Calculated properties

gaseous W(CO)3(NH3), name: amminetricarbonyltungsten | G0W0@ωB97X-D3(BJ)//ωB97X-D3(BJ) (remark: not checked against measurements) | electron binding energy of occupied level 1, numbered downward from the highest with degenerate levels taken together 7.2 eV | electron binding energy of occupied level 2, numbered downward from the highest with degenerate levels taken together 7.4 eV | electron binding energy of occupied level 3, numbered downward from the highest with degenerate levels taken together 13.2 eV | electron binding energy of occupied level 4, numbered downward from the highest with degenerate levels taken together 13.6 eV | electron binding energy of occupied level 5, numbered downward from the highest with degenerate levels taken together 13.9 eV | electron binding energy of occupied level 6, numbered downward from the highest with degenerate levels taken together 14.3 eV
gaseous WCp2H, name: bis(cyclopentadienyl)hydridotungsten | G0W0@ωB97X-D3(BJ)//ωB97X-D3(BJ) (remark: not checked against measurements) | electron binding energy of occupied level 1, numbered downward from the highest with degenerate levels taken together 5.8 eV | electron binding energy of occupied level 2, numbered downward from the highest with degenerate levels taken together 6.2 eV | electron binding energy of occupied level 3, numbered downward from the highest with degenerate levels taken together 6.5 eV | electron binding energy of occupied level 4, numbered downward from the highest with degenerate levels taken together 8.9 eV | electron binding energy of occupied level 5, numbered downward from the highest with degenerate levels taken together 9.1 eV | electron binding energy of occupied level 6, numbered downward from the highest with degenerate levels taken together 9.6 eV
gaseous PtS, name: platinum monosulfide | G0W0@ωB97X-D3(BJ)//ωB97X-D3(BJ) (remark: not checked against measurements) | electron binding energy of occupied level 1, numbered downward from the highest with degenerate levels taken together 9.0 eV | electron binding energy of occupied level 2, numbered downward from the highest with degenerate levels taken together 9.2 eV | electron binding energy of occupied level 3, numbered downward from the highest with degenerate levels taken together 9.3 eV | electron binding energy of occupied level 4, numbered downward from the highest with degenerate levels taken together 9.3 eV | electron binding energy of occupied level 5, numbered downward from the highest with degenerate levels taken together 9.8 eV | electron binding energy of occupied level 6, numbered downward from the highest with degenerate levels taken together 11.0 eV
gaseous MgBr(OH), name: bromo(hydroxo)magnesium | G0W0@ωB97X-D3(BJ)//ωB97X-D3(BJ) | electron binding energy of occupied level 1, numbered downward from the highest with degenerate levels taken together 10.8 eV
gaseous AlH3(NMe3), name: trihydrido(trimethylamine)aluminium | G0W0@ωB97X-D3(BJ)//ωB97X-D3(BJ) | electron binding energy of occupied level 1, numbered downward from the highest with degenerate levels taken together 10.1 eV
gaseous Fe(CO)3(SMe2), name: tricarbonyl(dimethyl sulfide)iron | G0W0@ωB97X-D3(BJ)//ωB97X-D3(BJ) (remark: not checked against measurements; a ground state's spin is unsure) | electron binding energy of occupied level 1, numbered downward from the highest with degenerate levels taken together 6.8 eV | electron binding energy of occupied level 2, numbered downward from the highest with degenerate levels taken together 7.1 eV | electron binding energy of occupied level 3, numbered downward from the highest with degenerate levels taken together 7.5 eV | electron binding energy of occupied level 4, numbered downward from the highest with degenerate levels taken together 7.9 eV | electron binding energy of occupied level 5, numbered downward from the highest with degenerate levels taken together 8.4 eV | electron binding energy of occupied level 6, numbered downward from the highest with degenerate levels taken together 10.5 eV
gaseous BCl2, name: boron dichloride | G0W0@ωB97X-D3(BJ)//ωB97X-D3(BJ) (remark: not checked against measurements) | electron binding energy of occupied level 1, numbered downward from the highest with degenerate levels taken together 9.0 eV | electron binding energy of occupied level 2, numbered downward from the highest with degenerate levels taken together 12.4 eV | electron binding energy of occupied level 3, numbered downward from the highest with degenerate levels taken together 12.7 eV | electron binding energy of occupied level 4, numbered downward from the highest with degenerate levels taken together 13.6 eV | electron binding energy of occupied level 5, numbered downward from the highest with degenerate levels taken together 13.9 eV | electron binding energy of occupied level 6, numbered downward from the highest with degenerate levels taken together 14.2 eV
gaseous GeMe(OMe)2, name: dimethoxo(methyl)germanium | G0W0@ωB97X-D3(BJ)//ωB97X-D3(BJ) (remark: not checked against measurements) | electron binding energy of occupied level 1, numbered downward from the highest with degenerate levels taken together 8.1 eV | electron binding energy of occupied level 2, numbered downward from the highest with degenerate levels taken together 10.3 eV | electron binding energy of occupied level 3, numbered downward from the highest with degenerate levels taken together 10.6 eV | electron binding energy of occupied level 4, numbered downward from the highest with degenerate levels taken together 10.9 eV | electron binding energy of occupied level 5, numbered downward from the highest with degenerate levels taken together 11.2 eV | electron binding energy of occupied level 6, numbered downward from the highest with degenerate levels taken together 11.6 eV
gaseous Se(SH)2, name: bis(sulfanyl)selenium | G0W0@ωB97X-D3(BJ)//ωB97X-D3(BJ) | electron binding energy of occupied level 1, numbered downward from the highest with degenerate levels taken together 9.4 eV | electron binding energy of occupied level 2, numbered downward from the highest with degenerate levels taken together 9.8 eV | electron binding energy of occupied level 3, numbered downward from the highest with degenerate levels taken together 10.1 eV | electron binding energy of occupied level 4, numbered downward from the highest with degenerate levels taken together 12.4 eV | electron binding energy of occupied level 5, numbered downward from the highest with degenerate levels taken together 12.9 eV | electron binding energy of occupied level 6, numbered downward from the highest with degenerate levels taken together 14.1 eV
gaseous La(OH)3, name: trihydroxolanthanum | G0W0@ωB97X-D3(BJ)//ωB97X-D3(BJ) (remark: not checked against measurements) | electron binding energy of occupied level 1, numbered downward from the highest with degenerate levels taken together 10.3 eV | electron binding energy of occupied level 2, numbered downward from the highest with degenerate levels taken together 10.5 eV | electron binding energy of occupied level 3, numbered downward from the highest with degenerate levels taken together 10.8 eV | electron binding energy of occupied level 4, numbered downward from the highest with degenerate levels taken together 14.4 eV | electron binding energy of occupied level 5, numbered downward from the highest with degenerate levels taken together 15.3 eV | electron binding energy of occupied level 6, numbered downward from the highest with degenerate levels taken together 24.7 eV
gaseous SeCl(OiPr), name: chloro(isopropoxo)selenium | G0W0@ωB97X-D3(BJ)//ωB97X-D3(BJ) | electron binding energy of occupied level 1, numbered downward from the highest with degenerate levels taken together 8.9 eV | electron binding energy of occupied level 2, numbered downward from the highest with degenerate levels taken together 11.0 eV | electron binding energy of occupied level 3, numbered downward from the highest with degenerate levels taken together 11.6 eV | electron binding energy of occupied level 4, numbered downward from the highest with degenerate levels taken together 12.3 eV | electron binding energy of occupied level 5, numbered downward from the highest with degenerate levels taken together 12.4 eV | electron binding energy of occupied level 6, numbered downward from the highest with degenerate levels taken together 13.1 eV
gaseous AsF2, name: arsenic difluoride | G0W0@ωB97X-D3(BJ)//ωB97X-D3(BJ) (remark: not checked against measurements) | electron binding energy of occupied level 1, numbered downward from the highest with degenerate levels taken together 9.3 eV | electron binding energy of occupied level 2, numbered downward from the highest with degenerate levels taken together 13.4 eV | electron binding energy of occupied level 3, numbered downward from the highest with degenerate levels taken together 14.0 eV | electron binding energy of occupied level 4, numbered downward from the highest with degenerate levels taken together 15.0 eV | electron binding energy of occupied level 5, numbered downward from the highest with degenerate levels taken together 15.6 eV | electron binding energy of occupied level 6, numbered downward from the highest with degenerate levels taken together 15.8 eV
gaseous GaMe(NHtBu), name: (tert-butylamido)(methyl)gallium | G0W0@ωB97X-D3(BJ)//ωB97X-D3(BJ) (remark: not checked against measurements) | electron binding energy of occupied level 1, numbered downward from the highest with degenerate levels taken together 7.3 eV | electron binding energy of occupied level 2, numbered downward from the highest with degenerate levels taken together 8.6 eV | electron binding energy of occupied level 3, numbered downward from the highest with degenerate levels taken together 10.2 eV | electron binding energy of occupied level 4, numbered downward from the highest with degenerate levels taken together 10.7 eV | electron binding energy of occupied level 5, numbered downward from the highest with degenerate levels taken together 11.8 eV | electron binding energy of occupied level 6, numbered downward from the highest with degenerate levels taken together 12.0 eV
gaseous Ru(CO)(PMe3), name: carbonyl(trimethylphosphine)ruthenium | G0W0@ωB97X-D3(BJ)//ωB97X-D3(BJ) (remark: not checked against measurements; a ground state's spin is unsure) | electron binding energy of occupied level 1, numbered downward from the highest with degenerate levels taken together 5.8 eV | electron binding energy of occupied level 2, numbered downward from the highest with degenerate levels taken together 6.7 eV | electron binding energy of occupied level 3, numbered downward from the highest with degenerate levels taken together 7.3 eV | electron binding energy of occupied level 4, numbered downward from the highest with degenerate levels taken together 8.1 eV | electron binding energy of occupied level 5, numbered downward from the highest with degenerate levels taken together 10.4 eV | electron binding energy of occupied level 6, numbered downward from the highest with degenerate levels taken together 12.0 eV
gaseous As(NH2), name: amidoarsenic | G0W0@ωB97X-D3(BJ)//ωB97X-D3(BJ) (remark: not checked against measurements; a ground state's spin is unsure) | electron binding energy of occupied level 1, numbered downward from the highest with degenerate levels taken together 7.9 eV | electron binding energy of occupied level 2, numbered downward from the highest with degenerate levels taken together 9.0 eV | electron binding energy of occupied level 3, numbered downward from the highest with degenerate levels taken together 10.4 eV | electron binding energy of occupied level 4, numbered downward from the highest with degenerate levels taken together 11.5 eV | electron binding energy of occupied level 5, numbered downward from the highest with degenerate levels taken together 12.3 eV | electron binding energy of occupied level 6, numbered downward from the highest with degenerate levels taken together 13.3 eV
gaseous MoCl3, name: molybdenum trichloride | G0W0@ωB97X-D3(BJ)//ωB97X-D3(BJ) (remark: not checked against measurements) | electron binding energy of occupied level 1, numbered downward from the highest with degenerate levels taken together 9.4 eV | electron binding energy of occupied level 2, numbered downward from the highest with degenerate levels taken together 9.9 eV | electron binding energy of occupied level 3, numbered downward from the highest with degenerate levels taken together 12.0 eV | electron binding energy of occupied level 4, numbered downward from the highest with degenerate levels taken together 12.4 eV | electron binding energy of occupied level 5, numbered downward from the highest with degenerate levels taken together 12.6 eV | electron binding energy of occupied level 6, numbered downward from the highest with degenerate levels taken together 13.3 eV
gaseous TaF5(PH3), name: pentafluoro(phosphine)tantalum | G0W0@ωB97X-D3(BJ)//ωB97X-D3(BJ) (remark: not checked against measurements) | electron binding energy of occupied level 1, numbered downward from the highest with degenerate levels taken together 12.2 eV | electron binding energy of occupied level 2, numbered downward from the highest with degenerate levels taken together 14.2 eV | electron binding energy of occupied level 3, numbered downward from the highest with degenerate levels taken together 14.8 eV | electron binding energy of occupied level 4, numbered downward from the highest with degenerate levels taken together 15.4 eV | electron binding energy of occupied level 5, numbered downward from the highest with degenerate levels taken together 15.7 eV | electron binding energy of occupied level 6, numbered downward from the highest with degenerate levels taken together 15.7 eV
gaseous SiCl3, name: silicon trichloride | G0W0@ωB97X-D3(BJ)//ωB97X-D3(BJ) (remark: not checked against measurements) | electron binding energy of occupied level 1, numbered downward from the highest with degenerate levels taken together 9.4 eV | electron binding energy of occupied level 2, numbered downward from the highest with degenerate levels taken together 12.1 eV | electron binding energy of occupied level 3, numbered downward from the highest with degenerate levels taken together 12.5 eV | electron binding energy of occupied level 4, numbered downward from the highest with degenerate levels taken together 13.1 eV | electron binding energy of occupied level 5, numbered downward from the highest with degenerate levels taken together 13.6 eV | electron binding energy of occupied level 6, numbered downward from the highest with degenerate levels taken together 14.0 eV
gaseous IrF(CO)2, name: dicarbonylfluoroiridium | G0W0@ωB97X-D3(BJ)//ωB97X-D3(BJ) (remark: not checked against measurements) | electron binding energy of occupied level 1, numbered downward from the highest with degenerate levels taken together 9.6 eV | electron binding energy of occupied level 2, numbered downward from the highest with degenerate levels taken together 10.5 eV | electron binding energy of occupied level 3, numbered downward from the highest with degenerate levels taken together 10.8 eV | electron binding energy of occupied level 4, numbered downward from the highest with degenerate levels taken together 11.3 eV | electron binding energy of occupied level 5, numbered downward from the highest with degenerate levels taken together 14.0 eV | electron binding energy of occupied level 6, numbered downward from the highest with degenerate levels taken together 14.4 eV
gaseous SiH3(NC4H8), name: (pyrrolidino)silane | G0W0@ωB97X-D3(BJ)//ωB97X-D3(BJ) | electron binding energy of occupied level 1, numbered downward from the highest with degenerate levels taken together 8.7 eV | electron binding energy of occupied level 2, numbered downward from the highest with degenerate levels taken together 11.9 eV | electron binding energy of occupied level 3, numbered downward from the highest with degenerate levels taken together 12.0 eV | electron binding energy of occupied level 4, numbered downward from the highest with degenerate levels taken together 12.2 eV | electron binding energy of occupied level 5, numbered downward from the highest with degenerate levels taken together 12.3 eV | electron binding energy of occupied level 6, numbered downward from the highest with degenerate levels taken together 12.6 eV
gaseous Hf(NMe2)(OH)3, name: (dimethylamido)trihydroxohafnium | G0W0@ωB97X-D3(BJ)//ωB97X-D3(BJ) (remark: not checked against measurements) | electron binding energy of occupied level 1, numbered downward from the highest with degenerate levels taken together 8.2 eV | electron binding energy of occupied level 2, numbered downward from the highest with degenerate levels taken together 11.0 eV | electron binding energy of occupied level 3, numbered downward from the highest with degenerate levels taken together 11.4 eV | electron binding energy of occupied level 4, numbered downward from the highest with degenerate levels taken together 11.6 eV | electron binding energy of occupied level 5, numbered downward from the highest with degenerate levels taken together 12.1 eV | electron binding energy of occupied level 6, numbered downward from the highest with degenerate levels taken together 12.9 eV
gaseous As(SH)3, name: tris(sulfanyl)arsine | G0W0@ωB97X-D3(BJ)//ωB97X-D3(BJ) | electron binding energy of occupied level 1, numbered downward from the highest with degenerate levels taken together 9.1 eV | electron binding energy of occupied level 2, numbered downward from the highest with degenerate levels taken together 10.0 eV | electron binding energy of occupied level 3, numbered downward from the highest with degenerate levels taken together 10.6 eV | electron binding energy of occupied level 4, numbered downward from the highest with degenerate levels taken together 12.2 eV | electron binding energy of occupied level 5, numbered downward from the highest with degenerate levels taken together 14.3 eV | electron binding energy of occupied level 6, numbered downward from the highest with degenerate levels taken together 14.5 eV
gaseous Rh(iPr-amd), name: (N,N'-diisopropylacetamidinato)rhodium | G0W0@ωB97X-D3(BJ)//ωB97X-D3(BJ) (remark: not checked against measurements; a ground state's spin is unsure; spin-contaminated) | electron binding energy of occupied level 1, numbered downward from the highest with degenerate levels taken together 6.4 eV | electron binding energy of occupied level 2, numbered downward from the highest with degenerate levels taken together 6.5 eV | electron binding energy of occupied level 3, numbered downward from the highest with degenerate levels taken together 6.8 eV | electron binding energy of occupied level 4, numbered downward from the highest with degenerate levels taken together 7.8 eV | electron binding energy of occupied level 5, numbered downward from the highest with degenerate levels taken together 7.9 eV | electron binding energy of occupied level 6, numbered downward from the highest with degenerate levels taken together 8.3 eV
gaseous P(NH2), name: amidophosphorus | G0W0@ωB97X-D3(BJ)//ωB97X-D3(BJ) (remark: not checked against measurements; a ground state's spin is unsure) | electron binding energy of occupied level 1, numbered downward from the highest with degenerate levels taken together 7.8 eV | electron binding energy of occupied level 2, numbered downward from the highest with degenerate levels taken together 9.2 eV | electron binding energy of occupied level 3, numbered downward from the highest with degenerate levels taken together 11.1 eV | electron binding energy of occupied level 4, numbered downward from the highest with degenerate levels taken together 12.3 eV | electron binding energy of occupied level 5, numbered downward from the highest with degenerate levels taken together 12.3 eV | electron binding energy of occupied level 6, numbered downward from the highest with degenerate levels taken together 13.7 eV
gaseous SeBr4, name: selenium tetrabromide | G0W0@ωB97X-D3(BJ)//ωB97X-D3(BJ) | electron binding energy of occupied level 1, numbered downward from the highest with degenerate levels taken together 9.5 eV | electron binding energy of occupied level 2, numbered downward from the highest with degenerate levels taken together 10.1 eV | electron binding energy of occupied level 3, numbered downward from the highest with degenerate levels taken together 10.3 eV | electron binding energy of occupied level 4, numbered downward from the highest with degenerate levels taken together 11.7 eV | electron binding energy of occupied level 5, numbered downward from the highest with degenerate levels taken together 12.3 eV | electron binding energy of occupied level 6, numbered downward from the highest with degenerate levels taken together 14.7 eV
gaseous AsCl2(OEt), name: dichloro(ethoxy)arsine | G0W0@ωB97X-D3(BJ)//ωB97X-D3(BJ) | electron binding energy of occupied level 1, numbered downward from the highest with degenerate levels taken together 10.7 eV | electron binding energy of occupied level 2, numbered downward from the highest with degenerate levels taken together 11.3 eV | electron binding energy of occupied level 3, numbered downward from the highest with degenerate levels taken together 11.5 eV | electron binding energy of occupied level 4, numbered downward from the highest with degenerate levels taken together 11.8 eV | electron binding energy of occupied level 5, numbered downward from the highest with degenerate levels taken together 11.8 eV | electron binding energy of occupied level 6, numbered downward from the highest with degenerate levels taken together 12.6 eV
gaseous CH2ClCH2Cl, name: 1,2-dichloroethane | G0W0@ωB97X-D3(BJ)//ωB97X-D3(BJ) | electron binding energy of occupied level 1, numbered downward from the highest with degenerate levels taken together 11.5 eV | electron binding energy of occupied level 2, numbered downward from the highest with degenerate levels taken together 11.7 eV | electron binding energy of occupied level 3, numbered downward from the highest with degenerate levels taken together 12.0 eV | electron binding energy of occupied level 4, numbered downward from the highest with degenerate levels taken together 13.9 eV | electron binding energy of occupied level 5, numbered downward from the highest with degenerate levels taken together 14.7 eV | electron binding energy of occupied level 6, numbered downward from the highest with degenerate levels taken together 15.4 eV
gaseous [TaCl5]2, name: tantalum pentachloride dimer | G0W0@ωB97X-D3(BJ)//ωB97X-D3(BJ) (remark: not checked against measurements) | electron binding energy of occupied level 1, numbered downward from the highest with degenerate levels taken together 11.3 eV | electron binding energy of occupied level 2, numbered downward from the highest with degenerate levels taken together 11.7 eV | electron binding energy of occupied level 3, numbered downward from the highest with degenerate levels taken together 12.1 eV | electron binding energy of occupied level 4, numbered downward from the highest with degenerate levels taken together 12.4 eV | electron binding energy of occupied level 5, numbered downward from the highest with degenerate levels taken together 12.7 eV | electron binding energy of occupied level 6, numbered downward from the highest with degenerate levels taken together 13.5 eV
gaseous LaH, name: lanthanum monohydride | G0W0@ωB97X-D3(BJ)//ωB97X-D3(BJ) (remark: not checked against measurements; spin-contaminated) | electron binding energy of occupied level 1, numbered downward from the highest with degenerate levels taken together 5.6 eV | electron binding energy of occupied level 2, numbered downward from the highest with degenerate levels taken together 9.2 eV | electron binding energy of occupied level 3, numbered downward from the highest with degenerate levels taken together 26.2 eV
gaseous AlHMeCl, name: chlorohydrido(methyl)aluminium | G0W0@ωB97X-D3(BJ)//ωB97X-D3(BJ) | electron binding energy of occupied level 1, numbered downward from the highest with degenerate levels taken together 10.9 eV
gaseous W(NMe2), name: (dimethylamido)tungsten | G0W0@ωB97X-D3(BJ)//ωB97X-D3(BJ) (remark: not checked against measurements) | electron binding energy of occupied level 1, numbered downward from the highest with degenerate levels taken together 6.0 eV | electron binding energy of occupied level 2, numbered downward from the highest with degenerate levels taken together 7.4 eV | electron binding energy of occupied level 3, numbered downward from the highest with degenerate levels taken together 7.6 eV | electron binding energy of occupied level 4, numbered downward from the highest with degenerate levels taken together 7.6 eV | electron binding energy of occupied level 5, numbered downward from the highest with degenerate levels taken together 9.7 eV | electron binding energy of occupied level 6, numbered downward from the highest with degenerate levels taken together 12.6 eV
gaseous ZrCl(NMe2), name: chloro(dimethylamido)zirconium | G0W0@ωB97X-D3(BJ)//ωB97X-D3(BJ) (remark: not checked against measurements; a ground state's spin is unsure) | electron binding energy of occupied level 1, numbered downward from the highest with degenerate levels taken together 6.5 eV | electron binding energy of occupied level 2, numbered downward from the highest with degenerate levels taken together 6.7 eV | electron binding energy of occupied level 3, numbered downward from the highest with degenerate levels taken together 9.0 eV | electron binding energy of occupied level 4, numbered downward from the highest with degenerate levels taken together 11.0 eV | electron binding energy of occupied level 5, numbered downward from the highest with degenerate levels taken together 11.2 eV | electron binding energy of occupied level 6, numbered downward from the highest with degenerate levels taken together 11.6 eV